DFT results

crystal; symmetry; case; functional; remark; electron affinity χ [eV]
lanthanum sulfofluoride (11-20); #187; 16.4 Å thick layer; hybrid DFT (HSE06); -; 3.0
Ag2SnSe3 (010); #43; 6.4 Å thick layer; DFT (PBEsol); -; 5.1
Ca4GeS5; -; (100) surface slab, slab thickness of about 9 Å, surface indexed in the ordered cell; DFT (PBEsol); -; 2.2
uranium difluoride dioxide; #166; 2D sheet, layer count 2; rVV10+SOC; -; 7.2
Hg5Se3Te2 (100); #44; 8.9 Å thick layer; DFT (LDA); doubtful: the cells may differ in a second way, such as a distortion that only some of them made, so their differences needn't come from the stated change; 4.6
Ta2Se3 (010); #11; 10.1 Å thick layer; hybrid DFT (HSE06); -; 4.3
WC-type ZrSe (11-20); #187; 21.2 Å thick layer; DFT (r2SCAN); -; 3.3
MgSn4ZnO6; #8; 2D sheet, layer count 2; DFT (r2SCAN); doubtful; 3.4
Hg3STe2 (100); #119; 4.5 Å thick layer; N12-SX; -; 3.7
β-zinc molybdenum oxide (110); -; 7.2 Å thick layer; TASK; -; 4.9
K3Na2I5 (010); #71; 6.8 Å thick layer; GAM; -; 2.0
La2ZnVO6; R-3; (11-20) surface, 8.4 Å film; DFT (r2SCAN); -; 3.5